Computed values

formula; functional; remark; result
Fm-3m Ag(110) on I4/mcm BaTe2(112); r2SCAN+rVV10; this method failed a lab check: work of separation; work of interfacial separation 1.03 J m-2
Ba2PCl(01-12)/BiF3(101) interface, lattice match 2; r2SCAN+rVV10; -; "work of interfacial separation 0.407 J m-2; minimum atom–atom distance between film and substrate 2.69 Å; interface dipole potential -1.44 eV"
P63mc ZnS(10-10) [4H polytype] on Fdd2 Ba3P4(110); r2SCAN+rVV10; -; "work of interfacial separation 0.777 J m-2; minimum atom–atom distance between film and substrate 2.30 Å; interface dipole potential 1.90 eV"
P41212 TeO2(101) on P63/mmc WSe2(0001); r2SCAN+rVV10 with HSE06 band edges; -; "VBO (TeO2 relative to WSe2) -1.90 eV; CBO (TeO2 relative to WSe2) 0.807 eV"
ML SnS2/W(111) interface; r2SCAN+rVV10 with HSE06 band edges; "the sheet didn't stay whole; this method failed a lab check: a barrier's change between two contacts, against spectra"; "Schottky barrier height for electrons 0.893 eV; Schottky barrier height for holes 1.57 eV"
Pd(001)/ZnWO4(010) interface; r2SCAN+rVV10; this method failed a lab check: a work of adhesion's change between two substrates; "work of separation (WoS) 0.990 J m-2; work of adhesion (capped at twice the metal surface energy) 0.989 J m-2; θc 122 °"
F-43m GaSb(110) on Pm-3m BaZrO3(110); r2SCAN+rVV10; -; "work of interfacial separation 1.18 J m-2; minimum atom–atom distance between film and substrate 1.93 Å; interface dipole potential 1.61 eV"
chalcopyrite BeSnAs2; HSE06 with spin-orbit coupling where it matters, at 300 K; -; density of states effective mass of holes calculated with the HSE06 hybrid functional 0.29 m_0
Ti(0001)/YOF(0001) interface, lattice match 2; r2SCAN+rVV10 with HSE06 band edges; this method failed a lab check: a barrier's change between two metals on one substrate; "Schottky barrier height for electrons 1.80 eV; Schottky barrier height for holes 4.86 eV"
Mg(10-11)/LaCuOS(101) interface; r2SCAN+rVV10; -; "minimum atom–atom distance between film and substrate 2.00 Å; interface dipole potential 0.589 eV"
Cu3TaS4(100)/Si(100) interface; r2SCAN+rVV10 with HSE06 band edges; -; "VBO (Cu3TaS4 relative to Si) -1.21 eV; CBO (Cu3TaS4 relative to Si) 0.523 eV"
YSi(010)/Sr2Nb2O7(010) interface; r2SCAN+rVV10; -; "minimum atom–atom distance between film and substrate 2.15 Å; interface dipole potential -1.07 eV"